{"compound": "Ag7ScF12", "space_group": "R-3", "method": "r2SCAN", "average phonon frequency [cm⁻¹]": 172, "Debye characteristic temperature from the first moment of the phonon spectrum [K]": 330, "largest gap in the vibrational density of states (VDOS) [cm⁻¹]": 56, "ZPE [meV atom⁻¹]": 32.0, "cV(298 K) [J/(g K)]": 0.449}